r2SCAN + SOC gives Cs2CrBr2Cl2 (Cmce) an orbital moment μ_L of Cr for b-axis magnetisation of -0.007 μB and an orbital moment μ_L of Cr for spins parallel to the c axis of -0.007 μB.
r2SCAN + SOC gives Sc2Co3Si (R-3m) an orbital moment μ_L of Sc for spins parallel to the c axis of -0.007 μB, an orbital moment μ_L of Si for spins parallel to the c axis of -0.002 μB, an orbital moment μ_L of Sc for spins parallel to the a axis of -0.009 μB and an orbital moment μ_L of Si for spins parallel to the a axis of -0.001 μB.
r2SCAN + SOC predicts that Fe2NiB (Pnma) has an orbital moment μ_L of Fe for spins parallel to the c axis of 0.044 μB, an orbital moment μ_L of B for spins parallel to the c axis of -0.002 μB, an orbital moment μ_L of Fe for spins parallel to the a axis of 0.046 μB and an orbital moment μ_L of B for spins parallel to the a axis of -0.001 μB.
r2SCAN + SOC gives Cr4GaC2P (P-6m2) an orbital moment μ_L of Ga for spins parallel to the c axis of -0.002 μB and an orbital moment μ_L of Ga for spins parallel to the a axis of 0.000 μB.
r2SCAN + SOC predicts that Mn3FePd12 (P4/mmm) has an orbital moment μ_L of Fe for spins parallel to the a axis of 0.059 μB.
r2SCAN + SOC gives Eu2H3Br (P-3m1) an orbital moment μ_L of Eu for spins parallel to the c axis of -0.037 μB.
r2SCAN + SOC gives La2FeSbO7 (Imma) an orbital moment μ_L of Fe for b-axis magnetisation of 0.016 μB and an orbital moment μ_L of Fe for spins parallel to the c axis of 0.015 μB.
r2SCAN + SOC gives Cs2MnS2 (Ibam) an orbital moment μ_L of Mn for b-axis magnetisation of 0.006 μB and an orbital moment μ_L of Mn for spins parallel to the a axis of 0.006 μB.
r2SCAN + SOC gives Cr2Ni9Ga (P4/mmm) an orbital moment μ_L of Cr for spins parallel to the c axis of 0.004 μB and an orbital moment μ_L of Cr for spins parallel to the a axis of 0.004 μB.
r2SCAN + SOC predicts that LiCu3Ru2O6 (C2/m) has an orbital moment μ_L of Ru for b-axis magnetisation of 0.057 μB and an orbital moment μ_L of Ru for spins parallel to the a axis of 0.056 μB.
r2SCAN + SOC gives NaFeV2O7 (C2) an orbital moment μ_L of Fe for b-axis magnetisation of 0.014 μB and an orbital moment per Fe atom for M ∥ [1 0 0.89] of 0.014 μB.
r2SCAN + SOC predicts that CrWF6 (R-3) has an orbital moment per Cr atom for M ∥ [0.07 0.10 1] of -0.015 μB, an orbital moment per W atom for M ∥ [0.07 0.10 1] of -0.246 μB, an orbital moment per F atom for M ∥ [0.07 0.10 1] of 0.003 μB, an orbital moment per Cr atom for M ∥ [0.88 1 −0.01] of -0.015 μB, an orbital moment per W atom for M ∥ [0.88 1 −0.01] of -0.257 μB and an orbital moment per F atom for M ∥ [0.88 1 −0.01] of 0.003 μB.
r2SCAN + SOC predicts that Fe2ZnGa (P4/mmm) has an orbital moment μ_L of Fe for spins parallel to the c axis of 0.051 μB and an orbital moment μ_L of Fe for spins parallel to the a axis of 0.056 μB.
r2SCAN + SOC predicts that VPd5Zn (P4/mmm) has an orbital moment μ_L of V for spins parallel to the c axis of 0.016 μB and an orbital moment μ_L of V for spins parallel to the a axis of 0.017 μB.
r2SCAN + SOC predicts that ZrCoZn11 (C2/m) has an orbital moment per Zr atom for M ∥ [1 0 −0.41] of 0.005 μB, an orbital moment per Co atom for M ∥ [1 0 −0.41] of 0.093 μB and an orbital moment μ_L of Zr for b-axis magnetisation of 0.006 μB.
r2SCAN + SOC predicts that CsMnInCl6 (P312) has an orbital moment μ_L of Mn for spins parallel to the c axis of 0.005 μB and an orbital magnetic moment of manganese with spins along [1 −1 0] of 0.004 μB.
r2SCAN + SOC gives CsRb2CrH6 (Fm-3m) an orbital magnetic moment of chromium with spins along [1 2 −1] of -0.016 μB and an orbital magnetic moment of chromium with spins along [101] of -0.016 μB.
r2SCAN + SOC gives Ag2PdCr2O6 (C2/m) an orbital magnetic moment of chromium with spins along [103] of -0.024 μB and an orbital moment per Cr atom for M ∥ [1 0 −0.02] of -0.022 μB.
r2SCAN + SOC predicts that FeRh5Cu2 (I4/mmm) has an orbital moment μ_L of Fe for spins parallel to the a axis of 0.055 μB and an orbital moment per Fe atom for M ∥ [0 0.61 1] of 0.055 μB.
r2SCAN + SOC gives FrTlMnCl4 (P21/m) an orbital moment per Mn atom for M ∥ [1 0 0.38] of 0.005 μB and an orbital moment μ_L of Mn for b-axis magnetisation of 0.005 μB.
r2SCAN + SOC predicts that Sr5Fe4WO15 (C2/m) has an orbital moment per W atom for M ∥ [0.31 0 1] of -0.001 μB and an orbital magnetic moment of tungsten with spins along [2 0 −3] of -0.003 μB.
r2SCAN + SOC gives RbCrMo2O8 (P-3m1) an orbital moment μ_L of Cr for spins parallel to the c axis of -0.034 μB.
r2SCAN + SOC predicts that VNiPt4 (Cmmm) has an orbital moment μ_L of V for spins parallel to the c axis of 0.018 μB, an orbital moment μ_L of Ni for spins parallel to the c axis of -0.012 μB, an orbital moment μ_L of V for spins parallel to the a axis of 0.009 μB and an orbital moment μ_L of Ni for spins parallel to the a axis of -0.012 μB.
r2SCAN + SOC gives Nb2Mn3Pt (P63/mmc) an orbital magnetic moment of niobium with spins along [1 −2 0] of -0.007 μB, an orbital magnetic moment of manganese with spins along [1 −2 0] of 0.025 μB and an orbital magnetic moment of platinum with spins along [1 −2 0] of 0.006 μB.
r2SCAN + SOC predicts that Hf6FeGa2 (P-62m) has an orbital moment μ_L of Fe for spins parallel to the c axis of 0.040 μB.
r2SCAN + SOC predicts that MnZrI6 (P-31c) has an orbital moment μ_L of Mn for spins parallel to the c axis of 0.029 μB and an orbital magnetic moment of manganese with spins along [1 −1 0] of 0.027 μB.
r2SCAN + SOC predicts that NbVPd2 (P4/mmm) has an orbital moment μ_L of V for spins parallel to the a axis of -0.011 μB.
r2SCAN + SOC predicts that Fe2Ni3Rh3 (Pmmm) has an orbital moment μ_L of Fe for spins parallel to the c axis of 0.054 μB and an orbital moment μ_L of Fe for spins parallel to the a axis of 0.056 μB.
r2SCAN + SOC gives Fe2Pd5Pt (Pbam) an orbital moment μ_L of Fe for spins parallel to the a axis of 0.075 μB, an orbital moment μ_L of Pt for spins parallel to the a axis of 0.128 μB, an orbital moment μ_L of Fe for b-axis magnetisation of 0.074 μB and an orbital moment μ_L of Pt for b-axis magnetisation of 0.128 μB.
r2SCAN + SOC predicts that Ti2FeIn (P4/mmm) has an orbital moment μ_L of Ti for spins parallel to the c axis of -0.020 μB, an orbital moment μ_L of Fe for spins parallel to the c axis of 0.031 μB, an orbital moment μ_L of Ti for spins parallel to the a axis of -0.019 μB and an orbital moment μ_L of Fe for spins parallel to the a axis of 0.037 μB.
r2SCAN + SOC gives Ta4FeRu3 (I4/mmm) an orbital magnetic moment of tantalum with spins along [110] of 0.012 μB and an orbital magnetic moment of iron with spins along [110] of 0.076 μB.
r2SCAN + SOC predicts that Ti4CrRh3 (P4/mmm) has an orbital moment μ_L of Cr for spins parallel to the c axis of -0.003 μB and an orbital moment μ_L of Cr for spins parallel to the a axis of -0.002 μB.